Simulation summary

| compound | case | theory | remark | initial-state part of the C 1s shift (relative to C bonded to 3 F and C in gaseous Hhfac, a mean over 2 such atoms) [eV] |
|---|---|---|---|---|
| bare α-Al2O3(0001) | C atom (in C5HF6O2; bonded to 3 F and C; one of 2 alike) of reacted hexafluoroacetylacetone (enol) (split into C5HF6O2 (on Al) and H (on O)), coverage 0.73 per nm² | r²SCAN ΔSCF on r²SCAN+rVV10 geometries | not checked against measurements; other products may be lower | 0.03 |